Calculated properties

Ni2Mo3O8 in P6_3mc
functional: r²SCAN+U+rVV10
mean atomic volume: 10.8 Å³ per atom

Ni3Mo8N12 in R-3
functional: r2SCAN
mean atomic volume: 9.9 Å³ per atom

BaCo2RuO5 in Cm
functional: r²SCAN+U
mean atomic volume: 13.1 Å³ per atom

MoCrSi4 in Cmmm
functional: r2SCAN
mean atomic volume: 12.6 Å³ per atom

AlCr4O12 in R3c
functional: r²SCAN+U
mean atomic volume: 14.7 Å³ per atom

InTaO2 in P6_3/mmc
functional: r2SCAN
mean atomic volume: 14.1 Å³ per atom

Cu2NiSiO6 in R3
functional: r²SCAN+U
mean atomic volume: 9.0 Å³ per atom

Sr2TeO5 in C2/c
functional: r2SCAN
mean atomic volume: 15.0 Å³ per atom